Simulation summary

Crystal	Space group	Case	Theory	Result
intermetallic TaNb<sub>2</sub>MoCo<sub>8</sub>	Cm	neutral Co vacancy (V<sub>Co</sub>) (site 1 of 4), 36-atom simulation cell	r²SCAN	density of states N(E) averaged over approximately E<sub>F</sub> ± 0.4 eV 1.071 states/eV per atom; DOS spin polarization near E<sub>F</sub> -10.77 %; cell spin magnetic moment 41.63 μB; largest on-site spin moment 1.780 μB
strontium calcium palladium antimonide Sr<sub>2</sub>CaPd<sub>3</sub>Sb<sub>4</sub>	C222	-	GGA-PBEsol	density of states N(E) averaged over approximately E<sub>F</sub> ± 0.4 eV 0.420 states/eV per atom